{"compound": "MgCu8", "space_group": "I4/mmm", "method": "r2SCAN", "number of electrons in occupied 3d states per Cu atom": 9.8, "normalized first moment of the occupied Cu 3d projected density of states about E_F [eV]": -3.10}
{"compound": "SrCoIO6", "space_group": "P312", "method": "r2SCAN", "m*_DOS (electrons) [mₑ]": 6.1, "N_C (300 K) [cm⁻³]": 3.7e+20, "energy of the next conduction band above the lowest one [eV]": 0.36, "valence-band hole effective mass [mₑ]": 14, "density of states effective mass of holes [mₑ]": 21, "VB effective density of states at 300 K [cm⁻³]": 2.4e+21}
{"compound": "C2H5N5", "space_group": "P2_1/c", "method": "r2SCAN+rVV10", "m_h* (∥ b) [mₑ]": 3.6, "hole effective mass m_h* at 3° from [100] [mₑ]": 14, "hole effective mass m_h* at 3° from the (001) normal [mₑ]": 24}
{"compound": "Co21W2B6", "space_group": "Fm-3m", "method": "r2SCAN", "plasma frequency ω_p [eV]": 2.44, "r.m.s. Fermi speed [×10⁵ m/s]": 1.69, "ρ_0λ product [×10⁻¹⁶ Ω m²]": 18.5, "transport spin polarization [%]": 57}